Calculations on the band of the symmetric Si-C stretch of CH3 bonded to Si (mixed with the symmetric Si-O stretch of O bonded to two Si; one mode per cell) at the reacting site before the step O-SiMe3* + SiCl4 → O-SiCl3* + SiMe3Cl (earlier: SiMe3(NMe2) binds at O-H and loses NMe2 as HNMe2) on α-cristobalite SiO2(101) surface with 4.9 single silanol groups per nm² (1.6 nm² cell) with PBEsol yield an average length of the stretching bonds of 1.864 Å.